Computed values

We ran r2SCAN+U on BiFe(BO3)2 (R-3) and found that its Θ_CW is -49 K.

We ran r2SCAN on CoAlW2O8 (P-1) and found that its Θ_CW is -71 K.